Calculated properties

EuZnSn in Pnma by r²SCAN → mass density 7.49 g cm⁻³, E_compound − E_competing phases 8 meV/atom, E_coh per atom 2.92 eV atom⁻¹, DOS at the Fermi level 0.30 per eV per atom
Rb2PdO2 in Immm by r2SCAN+rVV10 → mass density 5.87 g cm⁻³, E_compound − E_competing phases -69 meV/atom, E_coh per atom 3.54 eV atom⁻¹
Be2Cl3F in P-31m by r2SCAN+rVV10 → mass density 2.07 g cm⁻³, E_coh per atom 4.24 eV atom⁻¹
Lu4IrAu3 in Pm, spin-paired calculation by r²SCAN → mass density 14.21 g cm⁻³, E_coh per atom 5.29 eV atom⁻¹, DOS at the Fermi level 0.49 per eV per atom
LuGaI in P-3m1 by r2SCAN+rVV10 → mass density 7.55 g cm⁻³, E_compound − E_competing phases -21 meV/atom, E_coh per atom 4.11 eV atom⁻¹, DOS at the Fermi level 0.18 per eV per atom
Ta3B2As2 in P-6m2 by PBE → mass density 12.30 g cm⁻³, E_compound − E_competing phases 93 meV/atom, E_coh per atom 6.70 eV atom⁻¹, DOS at the Fermi level 0.30 per eV per atom
Rb2TcOF4 in Cmcm by r²SCAN → mass density 3.93 g cm⁻³, E_coh per atom 4.38 eV atom⁻¹
Li4Cu2NiO5 in Pmmm by r²SCAN → mass density 4.00 g cm⁻³, E_coh per atom 4.19 eV atom⁻¹
Y5Tl3 in P6_3/mcm by r²SCAN → mass density 7.49 g cm⁻³, E_compound − E_competing phases 10 meV/atom, E_coh per atom 3.82 eV atom⁻¹, DOS at the Fermi level 1.08 per eV per atom
Bi4Au2O9 in P-42_1c by r2SCAN+rVV10 → mass density 10.11 g cm⁻³, E_compound − E_competing phases 16 meV/atom, E_coh per atom 3.89 eV atom⁻¹
TlC4N3 (thallium(I) tricyanomethanide) in P-1 by r²SCAN → mass density 3.21 g cm⁻³, E_compound − E_competing phases 391 meV/atom, E_coh per atom 5.48 eV atom⁻¹
NaTlS in P21/m by r2SCAN+rVV10 → mass density 5.69 g cm⁻³, E_coh per atom 3.02 eV atom⁻¹